Computed values

r²SCAN gives a Si dangling bond (backed by three Si, a centre of the Pb family) near the interface of SiO2 on Si0.75Ge0.25(110) strained to Si (1.0 Å into the Si0.75Ge0.25 from interface 1) (remark: one site in one model; one charge is only metastable; the same calculation in HSE06 failed its lab check on Si and SiC) a transition level above valence band of Si0.75Ge0.25 (+1/0) of -0.32 eV. HSE gives P on Si's site with added H near the interface of HfO2/SiO2 on Si0.75Ge0.25(001) strained to Si (3.1 Å into the Si0.75Ge0.25 from interface 1, the upper (001) face of Si0.75Ge0.25 against SiO2) (remark: one site in one model; one charge is only metastable; the passivant doesn't stay bonded at the defect; its depth differs with its charge; this method missed its lab check) a transition level above valence band of Si0.75Ge0.25 (+1/0) of -0.44 eV. HISS gives interstitial H near the Si0.75Ge0.25/Si(001) interface, with the Si0.75Ge0.25 pseudomorphic (1.3 Å into the Si0.75Ge0.25 from interface 1, bonded to 2 Si at charge +1, bonded to 1 Si at charge -1) (remark: one site in one model; a metastable level in HSE06; its depth differs with its charge; the same calculation in HSE06 missed its lab check) a transition level above valence band of Si0.75Ge0.25 (+1/0) of 0.94 eV.